Sc₃OsC₄ (space group Immm, no. 71) / HSE06 (remark: not checked against measurements; the lattice has imaginary phonons at 295 K in one or more functionals) / G/A (ballistic) across (001) 0.119 ×10¹⁵ S/m² / G/A (ballistic) across (100) 0.298 ×10¹⁵ S/m² / G/A (ballistic) across (010) 0.631 ×10¹⁵ S/m² / G/A (ballistic) across (110) 0.438 ×10¹⁵ S/m² / G/A (ballistic) across (101) 0.290 ×10¹⁵ S/m² / G/A (ballistic) across (011) 0.595 ×10¹⁵ S/m²
alpha-WB (space group I4₁/amd, no. 141) / PBEsol (remark: not checked against measurements) / G/A (ballistic) across (001) 0.579 ×10¹⁵ S/m² / G/A (ballistic) across (100) 0.786 ×10¹⁵ S/m² / G/A (ballistic) across (110) 0.756 ×10¹⁵ S/m² / G/A (ballistic) across (101) 0.782 ×10¹⁵ S/m² / G/A (ballistic) across (111) 0.755 ×10¹⁵ S/m² / ⟨G/A⟩ in the ballistic limit, averaged over all plane normals 0.722 ×10¹⁵ S/m²
Ta₃B₄ (space group Immm, no. 71) / LAK (remark: not checked against measurements) / G/A (ballistic) across (001) 0.608 ×10¹⁵ S/m² / G/A (ballistic) across (100) 0.794 ×10¹⁵ S/m² / G/A (ballistic) across (010) 0.703 ×10¹⁵ S/m² / G/A (ballistic) across (110) 0.715 ×10¹⁵ S/m² / G/A (ballistic) across (101) 0.787 ×10¹⁵ S/m² / G/A (ballistic) across (011) 0.698 ×10¹⁵ S/m²